Crystal, Space group, System, Theory, Remark, Result
"wurtzite Zn₀.₆₇Mg₀.₃₃O doped with Hf (2.08% of cation sites), charge-compensated by cation vacancies (2.08% of cation sites)", -, "stress-free, Zn₃₀Mg₁₆HfO₄₈ SQS supercell, one configuration, monodomain", r2SCAN+rVV10, not checked against measurements, stiffness tensor element c11 198 GPa; stiffness tensor element c12 121 GPa; stiffness tensor element c13 106 GPa; stiffness tensor element c33 134 GPa; stiffness tensor element c44 43 GPa
O(2×2)/Ru(0001) surface with hcp-site O at 1/4 ML coverage, -, "Cl atom (bonded to Hf, and to Ru of the surface; one of 2 alike) of intact adsorbed HfCp2Cl2, adsorption density 0.99 nm⁻²", PBEsol ΔSCF on r2SCAN+rVV10 geometries, not checked against measurements, "core-level Cl 2p3/2 binding-energy shift (relative to Cl bonded to Hf in gaseous HfCp2Cl2, after adding the adsorbate-free surface's work function) -0.52 eV"
RuSi, Pm-3m, "free-standing 1.02 nm thick (100) film, 7 atomic layers, both faces Si-terminated, 300 K, current along [010]", r2SCAN meta-GGA, "not checked against measurements; magnetic here, unlike the bulk, perhaps spuriously; functionals differ widely on its moments", ballistic conductance per unit width at E − E_F = -0.2 eV 8.03 G₀/nm; ballistic conductance per unit width at E − E_F = -0.1 eV 7.38 G₀/nm; ballistic conductance per unit width at E − E_F = +0.1 eV 7.87 G₀/nm; ballistic conductance per unit width at E − E_F = +0.2 eV 8.58 G₀/nm
"P_Si in CoSi₂(111) (Si termination, depth 4.5 Å)", -, -, r2SCAN+rVV10 on rescaled rev-vdW-DF2 geometries, the same calculation in rev-vdW-DF2 missed its lab check on pure metals; the thin clean slab is slightly more stable with its upper planes slid, "P-on-Si defect formation energy E_f (chemical potentials: gas-phase PH₃ − 3/2 H₂ for P, elemental solid for Si) -0.13 eV; E_seg (vs. equivalent site 6.1 Å deep, negative when this site is preferred) 0.01 eV"